First-principles data

| Compound | Space group | Theory | Formation energy per atom [eV atom⁻¹] |
|---|---|---|---|
| trigonal InTa2N2 | P-3 | r²SCAN | -0.96 |